Calculated properties

DFT (LDA) run on HfTi2CrC4 [C2/m], (010) slab, 7.7 Å film finished: density of states within about 0.2 eV of the Fermi energy = 0.458 states/eV per atom, spin polarization around the Fermi energy = 26.54 %, largest single-site spin moment (m_max) = 1.191 Bohr magnetons
DFT-r2SCAN run on In3AsSb2 [C2/m], (010) slab, 8.9 Å film finished: density of states within about 0.2 eV of the Fermi energy = 0.429 states/eV per atom
MVS run on Hf3Fe2Cu [P4/mmm] finished: density of states within about 0.2 eV of the Fermi energy = 0.433 states/eV per atom
DFT-HSE06 run on PdNi2Sn4 [C2/m], (110) slab, 3.9 Å film (remark: doubtful) finished: density of states within about 0.2 eV of the Fermi energy = 0.412 states/eV per atom
DFT-PBEsol run on Sc4CN [C2/m], (010) slab, 6.5 Å film finished: density of states within about 0.2 eV of the Fermi energy = 0.973 states/eV per atom
SOGGA run on MgMo4Ir5 [P4/mmm], (110) slab, 7.8 Å film (remark: doubtful) finished: density of states within about 0.2 eV of the Fermi energy = 0.908 states/eV per atom
DFT-HSE06 run on MnAu2Ag [I-4m2] finished: density of states within about 0.2 eV of the Fermi energy = 0.284 states/eV per atom, spin polarization around the Fermi energy = -16.71 %, largest single-site spin moment (m_max) = 4.567 Bohr magnetons
DFT-PBEsol run on YTaN2 [Pnma], (010) slab, 6.4 Å film finished: density of states within about 0.2 eV of the Fermi energy = 0.508 states/eV per atom
HSE12s run on Ti4FePd3 [P4/mmm], (110) slab, 10.0 Å film finished: density of states within about 0.2 eV of the Fermi energy = 0.650 states/eV per atom
DFT-PBEsol run on IrNiO4 [P2/c], (001) surface, 5.0 Å film finished: density of states within about 0.2 eV of the Fermi energy = 0.566 states/eV per atom, largest single-site spin moment (m_max) = 0.000 Bohr magnetons
DFT-HSE06 run on YNi6Ge6 [P6/mmm], (10-11) surface, 3.8 Å film finished: density of states within about 0.2 eV of the Fermi energy = 0.476 states/eV per atom
DFT-HSE06 run on Hf2Zr3N4 [P-3m1], (10-10) slab, 8.3 Å film finished: density of states within about 0.2 eV of the Fermi energy = 0.396 states/eV per atom